Calculated properties

Crystal & Space group & Case & Method & DOS near E_F (about ±0.4 eV) [states/eV per atom] \\
\hline
Li1 Ni2 P2 & No. 139 & neutral Ni vacancy, 25-atom cell & r2SCAN+rVV10 & 0.494 \\